Calculated properties

amorphous In-Ga oxide (In:Ga = 1:5), Ga atom (bonded to 4 O at 1.86 to 1.92 Å), defect-free, quenched sample 8
functional: r2SCAN with semicore states
remark: such values missed their lab check; a learned potential made the glass
⁷¹Ga QCC (C_Q): -12.2 MHz

the product complex of the gas-phase ligand exchange AlH2Cl + SiH4 → AlH3 + SiH3Cl, singlet
functional: ωB97X-D3(BJ)
silicon–chlorine distance for the bond that the reaction forms: 2.10 Å
Mayer bond order (MBO) of the Si–Cl bond created during the reaction: 0.95

the reaction Co(CH2CHCH2)(CO)* → Co(CH2CHCH2)* + CO* on Co/Si-terminated CoSi2(110)
functional: harmonic transition-state theory on rev-vdW-DF2
remark: this method missed its lab check on barriers
log10 k_fwd (s⁻¹) at 200 °C: 11.5
log10 k_fwd (s⁻¹) at 300 °C: 11.7
log10 k_fwd (s⁻¹) at 400 °C: 11.9
log10 of the site-normalized backward rate constant in s⁻¹ at unit coverages, 300 °C: 2.2

carbon (Fd-3m, No. 227), Ge-C pair (Ge(C)–C(i)), charge -1, spin 1/2, about Cs symmetry, nucleus: C with 3 C at 1.33 to 1.40 Å, part of the defect and with the most spin
functional: DD-PBE0 on HSE06 geometries
isotropic ¹³C hyperfine coupling constant: 70.9 MHz
anisotropic ¹³C HFC A_aniso (A∥ = A_iso + 2A_aniso): 77.5 MHz
integrated spin magnetization in the atom's Voronoi volume: 0.648 electrons

amorphous In-Ga-Zn oxide (In:Ga:Zn = 3:1:2), O atom (of those within 4 Å) whose 1s level changes most at interstitial H (charge -1)
functional: r2SCAN
remark: such values missed their lab check; a learned potential made the glass; some sites aren't minima in HSE06; some sites include a lasting rearrangement of the glass; most sites probably have a lower form
absolute value of C_Q(¹⁷O), averaged over 28 sites: 3.86 MHz
min abs(C_Q) of ¹⁷O over 28 sites: 1.50 MHz
¹⁷O NMR quadrupolar coupling magnitude abs(C_Q), highest of 28 sites: 6.33 MHz
standard deviation (1σ) of the magnitude of the ¹⁷O quadrupolar coupling constant C_Q over 28 sites: 1.16 MHz

a-Si3N4 with F and NH (rearranged structure), one impact of a neutral 25 eV He atom, 0° incidence, line of flight 1.77 Å from H located 0.7 Å above the top and 1.30 Å from N located at the top, surface temperature 0 K, depths relative to the host's highest atom, below positive
functional: r2SCAN molecular dynamics
remark: one trajectory, not a mean; a learned potential made the glass
distance between the projectile and the closest atom at time 11.9 fs: 1.05 Å
distance between the projectile and the closest atom at time 13.1 fs: 1.12 Å
distance between the projectile and the closest atom at time 27.5 fs: 1.19 Å
distance between the projectile and the closest atom at time 42.1 fs: 1.76 Å
distance between the projectile and the closest atom at time 55 fs: 2.15 Å
distance between the projectile and the closest atom at time 70.4 fs: 2.79 Å

Ru diffusion along the Rh(111)/Al-terminated α-Al2O3(0001) coincidence interface, surface cell ratio 3:1, misorientation 30°, ε1 = -2.2% and ε2 = -2.2% in Al2O3
functional: RPBE
remark: the same calculation in r2SCAN missed its lab check; an idealized interface; not relaxed in its magnetic state; the cell's two interfaces act on each other across the thin layer
[-101] diffusion activation energy, migration plus any defect formation: 2.90 eV
[1-21] diffusion activation energy, migration plus any defect formation: 2.90 eV
activation energy in the easiest direction minus the bulk value: -0.86 eV
Ea,gb(min) − Ea,bulk + ΔE_seg: -0.96 eV

Pt_n cluster (n = 2) adsorbed on a 1T-phase PtSe2 monolayer, no chemical reaction with the support
functional: rev-vdW-DF2
remark: the same calculation in r2SCAN+rVV10 missed its lab check; rests on an intact structure that is metastable against reacting with the surface
energy of the non-flat (heaped or upright) geometry referenced to the flat-lying geometry: 1.03 eV

amorphous In-Ga-Zn-O (In:Ga:Zn = 1:4:1), O atom (of a hydroxyl; neighbours Ga at 1.91 Å (which has 4 O), Ga at 1.98 Å (4 O); H at 0.988 Å; 0.99 Å from the defect) at interstitial H (charge -1; as a hydroxyl; nearest metals Ga at 2.5 Å, Ga at 2.5 Å, Ga at 2.7 Å, Ga at 2.9 Å and Zn at 2.9 Å)
functional: r2SCAN
remark: such values missed their lab check; a learned potential made the glass; metals trap two of the electrons, and in HSE06 such forms are almost never as stable as charge +1; includes a lasting rearrangement of the glass
¹⁷O quadrupolar coupling constant C_Q: 7.16 MHz
asymmetry parameter of the nuclear quadrupole interaction: 0.53

elementary step SiH2I2* → SiH2I* + I* on the Si termination of NbSi2(10-12) at 16.3 nm⁻² F precoverage, supercell area of 1.53 nm²
functional: optB88-vdW//rev-vdW-DF2
remark: the same calculation in rev-vdW-DF2 missed its lab check on clean surfaces' barriers; the layer has a lower arrangement that the search missed; the surface itself rearranges; the layer rearranges into a higher form than its reference, and a lower one may exist; may include a further rebuilding of the surface; only an estimate, as no saddle converged
apparent activation barrier, referenced to the gas-phase reactant: 1.79 eV

zinc-blende Ge0.5Si0.5, Pd-for-Ge substitution
functional: r2SCAN
nearest-neighbor Pd-Si distance (charge state +1): 2.36 Å
Pd displacement from the ideal lattice site, charge state +1: 0.06 Å

single F adatom on 1L-WS2
functional: r2SCAN+rVV10
remark: not checked against measurements
adsorption energy relative to the free atom (negative = bound): -1.316 eV

RuTi (Pm-3m, No. 221), Hf-for-Ti substitution, chemical potentials bounded by the elemental phases or spontaneous vacancy formation, competing compounds not considered
functional: RPBE on r2SCAN geometries
remark: not checked against measurements
Hf impurity formation energy in the Ru-rich limit, referenced to bulk Hf: -1.26 eV
Hf impurity formation energy in the Ti-rich limit, referenced to bulk Hf: 0.22 eV

*Ta(NH)I3 → *Ta(HI)NI2 on ε-TaN(10-11) (N-terminated)
functional: optB88-vdW//rev-vdW-DF2
remark: the same calculation in rev-vdW-DF2 missed its lab check; a pose with a barely broken bond is lower; the path's real top is probably higher; only an estimate, as no saddle converged
forward barrier Ea,fwd, referenced to the adsorbed reactant: 0.78 eV

silicon, As-Se pair (As(Si)–Se(Si)), charge 0, spin 1/2, about C3v symmetry, nucleus: Se with 3 Si at 2.41 Å, part of the defect, 2.41 Å from the atom with the most spin
functional: HSE06
remark: probably depends on the cell's size; the isotropic part lacks core polarization; in a test radical the isotropic part was over 25% off the all-electron value
principal value of A(⁷⁷Se) with the smallest absolute value: 971 MHz
principal ⁷⁷Se hyperfine coupling constant (second largest in magnitude): 971 MHz
largest-magnitude principal value of the ⁷⁷Se hyperfine tensor: 1013 MHz

amorphous Y2O3, one H2 molecule, at one cell's lowest site, centred 2.44 Å from the nearest atom of the undisturbed glass, closest contact H to O 2.27 Å, at rest
functional: r2SCAN+rVV10
remark: a learned potential made the glass; for the intact gas, which may also react with the glass
harmonic wavenumber ν̃ of the highest-frequency guest mode in a rigid glass matrix: 4170 1/cm
harmonic vibrational frequency of the guest's 2nd highest mode with the glass atoms frozen: 660 1/cm
ω_harm of the guest (3rd highest mode, fixed host): 610 1/cm
4th highest harmonic eigenfrequency of the guest with the glass immobilised: 410 1/cm
5th highest harmonic eigenfrequency of the guest with the glass immobilised: 340 1/cm
6th highest harmonic eigenfrequency of the guest with the glass immobilised: 240 1/cm

wurtzite cadmium selenide, Er-for-Cd substitution
functional: r2SCAN+rVV10
QTAIM charge of the Er atom with the defect in the +1 charge state: 1.88 e

the first intermediate in the aqueous cleavage of the Si-O bond of Si(OH)3-OSi(OH)3 (a cluster model of SiO2) by H3PO4, 1 further explicit water, etchant at 1 mol/L, associative path; at this point: adduct
functional: B3LYP-D4/C-PCM
d(Si–O) for the bond to the leaving group: 1.636 Å

amorphous Ga2O3, Ga atom (with a share of the trapped electrons; neighbours O at 1.89, 1.90 and 1.90 Å; nearest metal Ga at 2.45 Å; 1.54 Å from the defect) at an O vacancy holding one H (charge -1; as H on metal; the missing O was bonded to 3 Ga; nearest metals Ga at 1.5 Å, Ga at 1.7 Å, Ga at 2.0 Å, Ga at 3.1 Å and Ga at 3.3 Å)
functional: LAK on r2SCAN geometries
remark: such values missed their lab check; a learned potential made the glass; metals trap two of the electrons
⁷¹Ga QCC (C_Q): -26.0 MHz
asymmetry parameter of the nuclear quadrupole interaction: 0.31

rutile titanium dioxide, Al-F pair (Al(Ti)–F(O)), charge -1, spin 1/2, about C1 symmetry, nucleus: O with 3 Ti at 1.88 to 2.04 Å, 2.04 Å from the atom with the most spin, mean of 2 alike
functional: r2SCAN on HSE06 geometries
¹⁷O quadrupole coupling constant: 1.23 MHz
integrated spin magnetization in the atom's Voronoi volume: 0.009 electrons

2H-tungsten diselenide, Nb-H pair (Nb(W)–H(i)), 2H polytype, at the measured lattice, charge 0, atom: W with 1 H at 1.89 Å and 6 Se at 2.52 to 2.56 Å, 1.9 Å from the defect
functional: HSE06 ΔSCF on r2SCAN geometries
remark: such values missed their lab check, which had only other elements
EB(W 4f) − EB(W 4f, perfect crystal): 0.33 eV

MFM capacitor at V = 0 (film: Pca21 Hf0.5Zr0.5O2 (001), both electrodes: TiN (111) with N termination), t = 8 cation layers, ordered alloy, B1 TiN strain-matched to the film, abrupt monodomain model, P = 0 for cubic fluorite, 1/2 excess H per outermost cation at the top interface, P pointing from bottom to top
functional: RPBE on r2SCAN+rVV10 geometries
remark: the same calculation in HSE06 missed its lab check; an electrode reconstructed
Φn (P pointing away from the interface): 2.39 eV
n-type SBH (polarization into the interface): 3.64 eV
hole barrier height for polarization directed away from the interface: 1.79 eV
hole barrier height for polarization directed toward the interface: 0.55 eV

elementary step SiH3N(CH3)2* → SiH2N(CH3)2* + H* on the Si termination of Mo3Si(110) at 5.9 nm⁻² I precoverage, supercell area of 1.35 nm²
functional: r2SCAN+rVV10//rev-vdW-DF2
remark: the same calculation in rev-vdW-DF2 missed its lab check on clean surfaces' barriers; the layer rearranges into a higher form than its reference, and a lower one may exist; getting through the layer probably has a higher barrier
forward barrier Ea,fwd, referenced to the adsorbed reactant: 0.91 eV
apparent activation barrier, referenced to the gas-phase reactant: 0.51 eV

hydroxylated α-Al2O3(0001) surface with 15.3 nm⁻² of bridging OH, reaction O-AlMeCl* + O → O-AlCl(CH2)* + OH (hydrogen abstraction by a radical; following O-H* + AlMe2Cl → O-AlMeCl* + CH4; the grafted Al is bonded to one O and two OH of the surface), cell area 1.37 nm²
functional: rev-vdW-DF2//r2SCAN+rVV10
remark: not checked against measurements
activation energy from the adsorbed state: 0.23 eV
transition-state energy relative to the separated reactants: -0.52 eV
Ea,rev (from adsorbed products): 0.69 eV
largest energy rise from any state to any later state along the reaction coordinate, including product desorption: 0.89 eV